La9AlSn2 (P4/mmm); r2SCAN; nearest-neighbour bond length d(La–Al) 3.53 Å; shortest La–La bond length 3.53 Å; nearest-neighbour bond length d(La–Sn) 3.56 Å
KCuAu2S2 (C2/m); r2SCAN+rVV10; K-site V_zz -1.34 ×10²¹ V/m²; quadrupole asymmetry parameter for potassium 0.59; K quadrupolar coupling constant C_Q (absolute value) 1.96 MHz; highest nuclear quadrupole resonance frequency of potassium 1.03 MHz; Cu-site V_zz -6.98 ×10²¹ V/m²; quadrupole asymmetry parameter for copper 0.19
KAgSeO4 (P31c); r2SCAN; K-site V_zz -2.02 ×10²¹ V/m²; quadrupole asymmetry parameter for potassium 0.00; K quadrupolar coupling constant C_Q (absolute value) 2.95 MHz; highest nuclear quadrupole resonance frequency of potassium 1.47 MHz; Ag-site V_zz 9.13 ×10²¹ V/m²; quadrupole asymmetry parameter for silver 0.00
CuGa2Al6 (Immm); r2SCAN; ρλ along the worst axis 14.0 ×10⁻¹⁶ Ω m²
SrMgSn2 (Pnma); r2SCAN; average interband contribution to Im(ε) in the 800–2500 nm range 18
Y2PdAu (Amm2); r2SCAN; interband ε_2 at 3 eV 6.3; interband ε_2 at 5 eV 5.7
PdPtZn3Sn2 (P6_3/mmc); r2SCAN; N(E_F) including spin-orbit coupling 0.25 per eV per atom
Sr2Pt4ZnGe3 (P-4m2); r2SCAN; ratio of absorption cross-section to particle volume for a small sphere suspended in water at wavelengths of 400 to 700 nm 25 μm²/μm³; ratio of absorption cross-section to particle volume for a small sphere suspended in water at wavelengths of 700 to 1350 nm 6.7 μm²/μm³
LaY4Al2 (R-3m); r2SCAN; reflectance at 450 nm 55 %; reflectance at 550 nm 59 %; reflectance at 633 nm 57 %; reflectance at 650 nm 57 %
Co2Ir (Cmcm); r2SCAN; ratio of absorption cross-section to particle volume for a small sphere suspended in water at wavelengths of 400 to 700 nm 9.1 μm²/μm³; ratio of absorption cross-section to particle volume for a small sphere suspended in water at wavelengths of 700 to 1350 nm 3.0 μm²/μm³
KGdFeO3 (Cmcm); HSE06; maximum magnitude of the atomic-sphere moment μ(Gd) 6.87 μB; maximum magnitude of the atomic-sphere moment μ(Fe) 3.14 μB; maximum magnitude of the atomic-sphere moment μ(O) 0.14 μB
KTlCu2Cl4 (I222); r2SCAN+rVV10; nearest-neighbour bond length d(Cu–Cl) 2.12 Å; nearest-neighbour bond length d(K–Cl) 3.12 Å; nearest-neighbour bond length d(Tl–Cl) 3.17 Å
Pt12Ga3Sn (P4/mmm); r2SCAN; electronic density of states at the Fermi level N(E_F) 0.55 per eV per atom
BaLa2MnN4 (Cmcm); r2SCAN; nearest-neighbour bond length d(Mn–N) 1.79 Å; nearest-neighbour bond length d(La–N) 2.51 Å; nearest-neighbour bond length d(Ba–N) 2.94 Å
Sn3IrS8 (C2/m); r2SCAN+rVV10; second-order elastic constant C44 13.4 GPa; second-order elastic constant C55 13.8 GPa; second-order elastic constant C66 56.2 GPa; second-order elastic constant C15 -4.8 GPa; second-order elastic constant C25 5.5 GPa; second-order elastic constant C35 -1.7 GPa
MnH2C6O4S (C2/c); HSE06; calculated E_g 3.8 eV
Tl2PbP2O7 (R32); r2SCAN; electron density-of-states effective mass 3.0 m_0; effective density of states for electrons at T = 300 K 1.3e+20 cm^-3; energy separation to the next conduction band 1.10 eV; hole effective mass 0.69 m_0; valence band DOS mass 0.68 m_0; VB effective density of states at 300 K 1.4e+19 cm^-3
Dion–Jacobson layered perovskite RbCa2Nb3O10; r2SCAN; average partial charge on rubidium by Bader partitioning 0.90 e; average partial charge on calcium by Bader partitioning 1.65 e; average partial charge on niobium by Bader partitioning 2.86 e; average partial charge on oxygen by Bader partitioning -1.28 e
LaMoO4F (P2_1/c); r2SCAN; number of electrons in occupied 2p states per O atom 4.7; occupied O 2p band centre relative to the VBM -1.66 eV; number of electrons in occupied 2p states per F atom 5.5; occupied F 2p band centre relative to the VBM -1.97 eV
MnCo (Pm-3m); r2SCAN; bare conduction-electron plasma energy E_p 5.62 eV; lowest plasmon energy ħω_pl 7.91 eV; solar energy absorption of an opaque layer 43 %; VLT (10 nm film) 24 %; average interband contribution to Im(ε) in the 800–2500 nm range 21
Au4Ga3 (I4/mmm); r2SCAN; number of electrons in occupied 5d states per Au atom 9.6; occupied Au 5d band centre relative to E_F -4.96 eV; number of electrons in occupied 4s states per Ga atom 1.3; occupied Ga 4s band centre relative to E_F -6.32 eV; number of electrons in occupied 4p states per Ga atom 2.2; occupied Ga 4p band centre relative to E_F -4.32 eV
Rb5AgO2(CO3) (Pmm2); r2SCAN+rVV10 shifted to the HSE06 gap; n_∞ 1.65; clamped-ion dielectric permittivity ε(∞) 2.72; RI at 589 nm 1.70; optical anisotropy Δn in the long-wavelength limit 0.119; birefringence Δn at 589 nm 0.144; optical absorption edge at 1 μm⁻¹ (direct transitions only) 3.14 eV
LaY2Mg (P4/mmm); r2SCAN; average partial charge on lanthanum by Bader partitioning 0.04 e; average partial charge on yttrium by Bader partitioning 0.53 e; average partial charge on magnesium by Bader partitioning -1.00 e
TiCl4 (P2_1/c); r2SCAN+rVV10; second-order elastic constant C11 15.5 GPa; second-order elastic constant C12 4.7 GPa; second-order elastic constant C13 4.3 GPa; second-order elastic constant C22 15.3 GPa; second-order elastic constant C23 5.3 GPa; second-order elastic constant C33 14.9 GPa